ωB97M-V/SMD//B3LYP-D4 with no outer waters run on aqueous species Bi(C3H4N2)(OH)(H2O)5²⁺, distorted pentagonal bipyramidal, singlet, ligand bound by 1 ring N, protonated at ring N; ligand, in any protonation state: imidazole finished: Bi partial atomic charge (IAO) = 1.74 e, intrinsic atomic orbital charge on the imidazole ligand = 0.28 e, IAO charge per coordinated H2O (avg.) = 0.11 e, hydroxide ligand IAO charge = -0.56 e, q_IAO(most positive H) = 0.433 e
ωB97M-V/SMD//B3LYP-D4 with no outer waters run on aqueous species BiCl(H2O)7²⁺, triangular dodecahedron, spin multiplicity 1 finished: Bi partial atomic charge (IAO) = 1.72 e, IAO charge on the Cl ligand = -0.59 e, IAO charge per coordinated H2O (avg.) = 0.13 e, q_IAO(most positive H) = 0.434 e
ωB97M-V/SMD//B3LYP-D4 with no outer waters run on BiCl(OH)(H2O)4⁺ (aq), pentagonal pyramidal, singlet finished: Bi partial atomic charge (IAO) = 1.68 e, IAO charge on the Cl ligand = -0.60 e, IAO charge per coordinated H2O (avg.) = 0.11 e, hydroxide ligand IAO charge = -0.54 e, q_IAO(most positive H) = 0.430 e
ωB97M-V/SMD//B3LYP-D4 with no outer waters run on aqueous [Bi(C2H8NO)(OH)(H2O)5]³⁺, distorted pentagonal bipyramidal, singlet, ligand bound by 1 alcohol OH, protonated at amine N and coordinated alcohol O; ligand, in any protonation state: ethanolamine finished: Bi partial atomic charge (IAO) = 1.81 e, intrinsic atomic orbital charge on the ethanolamine ligand = 1.02 e, IAO charge per coordinated H2O (avg.) = 0.13 e, hydroxide ligand IAO charge = -0.48 e, q_IAO(most positive H) = 0.434 e
ωB97M-V/SMD//B3LYP-D4 with no outer waters run on aqueous [Bi(HO2)2(H2O)4]⁺, roughly octahedral, singlet, ligand bound by 2 O, protonated at O ×2; ligand, in any protonation state: peroxide finished: Bi partial atomic charge (IAO) = 1.76 e, average IAO charge per HO2 ligand = -0.60 e, IAO charge per coordinated H2O (avg.) = 0.11 e, q_IAO(most positive H) = 0.435 e
ωB97M-V/SMD//B3LYP-D4 with no outer waters run on aqueous [Bi(CH3N5)(OH)(H2O)5]²⁺, distorted pentagonal bipyramidal, singlet, ligand bound by 1 ring N, protonated at ring N; ligand, in any protonation state: 5-aminotetrazolate finished: Bi partial atomic charge (IAO) = 1.76 e, intrinsic atomic orbital charge on the 5-aminotetrazolate ligand = 0.22 e, hydroxide ligand IAO charge = -0.52 e, IAO charge per coordinated H2O (avg.) = 0.11 e, q_IAO(most positive H) = 0.433 e